{"compound": "Al1 Sc2 Zn1(110)", "space_group": "Fm-3m", "system": "d_slab = 9.4 Å", "method": "BLYP", "WF [eV]": 2.85}